{"compound": "TmCrS3", "space_group": "P6_322, #182", "method": "hybrid DFT (HSE06)", "remark": "4f levels left out", "computed bandgap energy [eV]": 2.3}
{"compound": "ordered Cd0.25Zn0.75Te", "space_group": "I-42m, #121", "method": "DD-r2SCANH with spin-orbit coupling", "computed bandgap energy [eV]": 2.0}
{"compound": "NaGaSn3", "space_group": "Pnma, #62", "method": "HSE06+D3", "computed bandgap energy [eV]": 0.1}
{"compound": "ordered Cu2Cd0.5Zn0.5O4", "space_group": "I-4m2, #119", "method": "hybrid DFT (HSE06)", "computed bandgap energy [eV]": 2.4}
{"compound": "La2GeTe", "space_group": "R-3m, #166", "method": "r2SCAN+rVV10", "computed bandgap energy [eV]": 0.0}
{"compound": "MgGe2O5", "space_group": "Pnma, #62", "method": "DFT (r2SCAN)", "computed bandgap energy [eV]": 3.7}
{"compound": "TlPaO3", "space_group": "Pm-3m, #221", "method": "hybrid DFT (HSE06)", "computed bandgap energy [eV]": 4.2}
{"compound": "GdCuO2", "space_group": "Pnma, #62", "method": "hybrid DFT (HSE06)", "computed bandgap energy [eV]": 3.7}
{"compound": "lanthanum orthoarsenate (LaAsO4)", "space_group": "P6_222, #180", "method": "r2SCAN0", "computed bandgap energy [eV]": 7.6}
{"compound": "NiVO3", "space_group": "P-1, #2", "method": "r2SCANh", "computed bandgap energy [eV]": 1.9}
{"compound": "Ba4Pt3Ge12Si4P4", "space_group": "P-43n, #218", "method": "r2SCAN+rVV10", "computed bandgap energy [eV]": 0.4}
{"compound": "Na2PbCd3O6", "space_group": "P3_112, #151", "method": "hybrid DFT (HSE06)", "computed bandgap energy [eV]": 1.8}